## trigonal ordered Cd<sub>0.5</sub>Zn<sub>0.5</sub>S (space group P3m1), (11-20)-oriented surface, 5.9 Å film
PET-OMAD-S (machine-learned potential) results
surface energy per unit area: 0.4 J/m2

## tetragonal AlGa<sub>2</sub>P<sub>3</sub> (space group I-4m2), (100)-oriented surface, 5.8 Å film
DFT (PBE) results
remark: doubtful: it includes the strain energy of another functional's geometry
surface energy per unit area: 0.8 J/m2

## orthorhombic RhIr (space group Pmmm), (110)-oriented surface, 6.7 Å film
MS2 results
remark: doubtful: it includes the strain energy of another functional's geometry
surface energy per unit area: 2.7 J/m2

## orthorhombic Ga<sub>3</sub>AsSb<sub>2</sub> (space group Cmc2<sub>1</sub>), (110)-oriented surface, 8.3 Å film
r2SCAN meta-GGA results
remark: doubtful: it includes the strain energy of another functional's geometry
surface energy per unit area: 0.5 J/m2

## Th2S3-type Ti2O3 (space group Pnma), (001) surface, 8.1 Å film
DFT (PBEsol) results
surface energy per unit area: 2.1 J/m2

## orthorhombic Cu<sub>2</sub>Co<sub>3</sub> (space group Immm), (001)-oriented surface, 6.1 Å film
DFT-LDA results
surface energy per unit area: 3.3 J/m2

## rhombohedral CuCoSi<sub>4</sub> (space group R-3m), (11-20)-oriented surface, 7.7 Å film
DFT (PBEsol) results
surface energy per unit area: 1.3 J/m2

## tetragonal NiPd<sub>2</sub>IrGe<sub>2</sub> (space group P-4m2), (001)-oriented surface, 19.1 Å film
PET-OMat-S (machine-learned potential) results
surface energy per unit area: 1.1 J/m2

## trigonal Al<sub>3</sub>PAs<sub>2</sub> (space group P3m1), (11-20)-oriented surface, 7.9 Å film
DFT (PBEsol) results
surface energy per unit area: 0.8 J/m2

## MgZnSe2 (space group P3m1), (11-20) surface, 10.4 Å film
DFT (PBE) results
surface energy per unit area: 0.3 J/m2

## CrB-type NiB, (001)-oriented surface, 10.4 Å film
DFT (PBE) results
remark: doubtful: it includes the strain energy of another functional's geometry
surface energy per unit area: 2.4 J/m2

## orthorhombic NaKSe (space group Pnma), (100)-oriented surface, 8.1 Å film
DFT (PBE) results
surface energy per unit area: 0.4 J/m2

## hexagonal TaN (space group P-62m), (10-10)-oriented surface, 12.1 Å film
DFT (PBE) results
surface energy per unit area: 2.7 J/m2

## rhombohedral ordered In<sub>0.2</sub>Al<sub>0.8</sub>Sb (space group R3m), (11-20)-oriented surface, 4.4 Å film
DFT (PBEsol) results
surface energy per unit area: 0.5 J/m2

## orthorhombic MoPAs (space group Cmc2<sub>1</sub>), (010)-oriented surface, 5.8 Å film
MACE-MPA-0 (machine-learned potential) results
surface energy per unit area: 0.8 J/m2

## trigonal AlGa<sub>2</sub>Sb<sub>3</sub> (space group P3m1), (11-20)-oriented surface, 4.4 Å film
PET-OMat-S+D3(BJ) (machine-learned potential) results
surface energy per unit area: 0.6 J/m2

## monoclinic SnGeSiN<sub>4</sub> (space group P2<sub>1</sub>/m), (010)-oriented surface, 6.3 Å film
r²SCAN+D3(BJ) results
remark: doubtful: it includes the strain energy of another functional's geometry
surface energy per unit area: 2.1 J/m2

## InGa4Sb5 (space group R3m), (11-20) surface, 6.6 Å film
PET-OMAD-S+D3(BJ) (machine-learned potential) results
surface energy per unit area: 0.7 J/m2

## tetragonal PdIr (space group P4/mmm), (110)-oriented surface, 3.9 Å film
DFT (PBEsol) results
remark: doubtful: it includes the strain energy of another functional's geometry
surface energy per unit area: 2.5 J/m2

## trigonal CrTiSb<sub>2</sub> (space group P-3m1), (10-10)-oriented surface, 14.0 Å film
DFT (PBEsol) results
surface energy per unit area: 1.3 J/m2

## K3BrI2 (space group P-3m1), (10-10) surface, 12.9 Å film
PET-OMat-S (machine-learned potential) results
surface energy per unit area: 0.2 J/m2

## Y<sub>2</sub>C electride, (11-20)-oriented surface, 7.1 Å film
SevenNet-l3i5 (machine-learned potential) results
surface energy per unit area: 1.0 J/m2

## trigonal Al<sub>6</sub>SbP<sub>2</sub>As<sub>3</sub> (space group P31m), (10-10)-oriented surface, 6.0 Å film
PW91 results
remark: doubtful: it includes the strain energy of another functional's geometry
surface energy per unit area: 0.7 J/m2

## beta-Co, (111)-oriented surface, 10.0 Å film
DFT (PBEsol) results
surface energy per unit area: 2.5 J/m2
experiment: Co (Fm-3m): mean surface energy 1.95 J/m² (solid at melting point)

## trigonal Zn<sub>2</sub>Mg<sub>2</sub>S<sub>3</sub>Se (space group P3m1), (11-20)-oriented surface, 9.9 Å film
r2SCAN meta-GGA results
surface energy per unit area: 0.5 J/m2

## orthorhombic ordered Zr<sub>0.5</sub>Ti<sub>0.5</sub>Si (space group Pmc2<sub>1</sub>), (010)-oriented surface, 5.1 Å film
PW91 results
remark: doubtful: it includes the strain energy of another functional's geometry
surface energy per unit area: 2.2 J/m2

## tetragonal HfNbO4 (space group I4_1/a, No. 88), (001) slab, 7.8 Å thick
CHGNet 0.3.0 (machine-learned potential) results
surface energy per unit area: 0.5 J/m2

## rhombohedral Al<sub>4</sub>CuPt (space group R-3m), (11-20)-oriented surface, 8.2 Å film
optB88-vdW results
remark: doubtful: it includes the strain energy of another functional's geometry
surface energy per unit area: 1.4 J/m2

## orthorhombic InSb (space group Pmmn), (010)-oriented surface, 6.0 Å film
PET-OMat-S (machine-learned potential) results
surface energy per unit area: 0.2 J/m2

## lautite (CuAsS) (space group Pnma), (100) surface, 11.3 Å film
DFT (PBEsol) results
surface energy per unit area: 0.5 J/m2

## white tin (Sn), (100)-oriented surface, 14.5 Å film
r²SCAN+SOC results
remark: doubtful: it includes the strain energy of another functional's geometry
surface energy per unit area: 0.5 J/m2
experiment: Sn (I41/amd): mean surface energy 0.673 J/m² (at melting point, in vacuum, zero creep)

## tetragonal HfSiO (space group P4/nmm), (100)-oriented surface, 8.2 Å film
rev-vdW-DF2 results
remark: doubtful: it includes the strain energy of another functional's geometry
surface energy per unit area: 1.3 J/m2